Computed values

According to r²SCAN ΔSCF on r²SCAN+rVV10 geometries, a C atom (bonded to 3 H and Pt; C-Pt 2.05 Å) of intact adsorbed Pt(MeCp)Me3 on bare Ir(111) (coverage 0.98 per nm²) (remark: its lab check passed, but had no case like this; a charge-transfer final state, so the main line may lie higher) has a C 1s BE (vs. E<sub>F</sub>, one-point calibration to experiment) of 284.03 eV.
According to r²SCAN ΔSCF on r²SCAN+rVV10 geometries, a C atom (bonded to H and 3 F) of intact adsorbed CHF3 on amorphous HfO2 with 6.7 OH per nm² (coverage 0.84 per nm²) (remark: its lab check passed, but had no case like this; one small patch, and a learned potential made the glass) has a C 1s BE (vs. E<sub>vac</sub> of the adsorbate-free surface, one-point calibration to experiment) of 297.33 eV.
According to PBEsol ΔSCF on r²SCAN+rVV10 geometries, a C atom (in C2F3O2; bonded to 2 O and C) of the adsorbed product of the step OH* + CF3COOH → O2CCF3* + H2O on OH-terminated α-cristobalite SiO<sub>2</sub>(101) bearing 4.9 single Si–OH groups per square nanometer (adsorbed at a surface density of 0.61 × 10¹⁴ per cm²) (remark: its lab check passed, but had no case like this; the product may have lower forms; less sure, as electrons probably drifted into a level that the hole pulls down) has a C 1s BE (vs. E<sub>vac</sub> of the adsorbate-free surface, one-point calibration to experiment) of 295.39 eV.
At the PBEsol ΔSCF on r²SCAN+rVV10 geometries level, a C atom (in C2H6N; bonded to 3 H and N; one of 4 alike) of reacted Sn(NMe2)4 (split into C4H12N2Sn (on Mo) and 2 × C2H6N (on Mo)) on Mo(110) (clean surface) (adsorbed at a surface density of 0.89 × 10¹⁴ per cm²) (remark: its lab check passed, but had no case like this; other products may be lower) shows a C 1s BE (vs. E<sub>F</sub>, one-point calibration to experiment) of 285.36 eV.
At the PBEsol ΔSCF on r²SCAN+rVV10 geometries level, a C atom (in COS; bonded to O and S, and to Si of the surface) of reacted COS (inserted into a surface Si-Si bond) on Si(100)-(2×1), with one H on each dimer atom (coverage 0.85 per nm²) (remark: its lab check passed, but had no case like this; other products may be lower; less sure, as electrons probably drifted into a level that the hole pulls down) shows a C 1s BE (vs. E<sub>vac</sub> of the adsorbate-free surface, one-point calibration to experiment) of 291.15 eV.
According to r²SCAN ΔSCF on r²SCAN+rVV10 geometries, a C atom (in C6H15InN; bonded to 2 H, N and C) of reacted (3-dimethylaminopropyl)dimethylindium (split into C6H15InN (on O) and CH3 (on In)) on bare, unpassivated amorphous InGaZnO<sub>4</sub> (adsorbed at a surface density of 0.86 × 10¹⁴ per cm²) (remark: its lab check passed, but had no case like this; one small patch, and a learned potential made the glass; other products may be lower) has a C 1s BE (vs. E<sub>vac</sub> of the adsorbate-free surface, one-point calibration to experiment) of 291.44 eV.
According to PBEsol ΔSCF on r²SCAN+rVV10 geometries, a C atom (bonded to 3 H and Zn; one of 2 alike) of gaseous dimethylzinc (ZnMe2) (isolated molecule) (remark: its lab check passed, but lacked some of these elements) has an E<sub>B</sub>(C 1s) (E<sub>vac</sub> = 0, calibrated to one experimental line) of 289.69 eV and a C 1s BE shift from C with 4 bonded H neighbors in CH<sub>4</sub> vapor of -1.15 eV.
At the HSE06 ΔSCF on r²SCAN+rVV10 geometries level, a C atom (bonded to H and 2 O, and to O of the surface) of intact adsorbed HCOOH on hydroxylated monoclinic ZrO<sub>2</sub> (-111) facet with 4.5 μ-OH groups per nm² (adsorbed at a surface density of 0.75 × 10¹⁴ per cm²) (remark: its lab check passed, but had no case like this; at best metastable, as a reacted form is lower; a bond of the surface opens) shows a C 1s BE (vs. E<sub>vac</sub> of the adsorbate-free surface, one-point calibration to experiment) of 293.82 eV.